First-principles data

According to DFT (PBEsol), the band of the Si-O stretch of OH bonded to Si (mixed with the motion of the slab's own bonds; the higher in wavenumber of 2 such; 2 modes per cell) at the reacting site after the step O-SiMe3* + ZrCl4 → O-ZrCl3* + SiMe3Cl (earlier: SiMe3(NMe2) binds at O-H and loses NMe2 as HNMe2) on α-cristobalite SiO₂(101) surface with 4.9 single silanol groups per nm² (A_cell = 1.6 nm²) (remark: such values missed their lab check in r2SCAN+rVV10; the product may have lower forms) has an intensity-weighted centroid of the harmonic frequencies of 971 1/cm.